1. YCuS2 (P3m1): LDA (remark: without LO-TO splitting) highest-frequency Γ mode without LO–TO splitting 358 cm-1